DFT results

compound  case  functional  remark  Marcus capture barrier (hole capture at charge +2) [eV]
monoclinic HfO2  Os incorporated on the Hf sublattice, net spin moment: 1 μB for charge +3, 2 μB for charge +2  r²SCAN  the host also self-traps holes; from an extrapolated curve; such barriers missed their lab check, and real ones can be far lower  0.17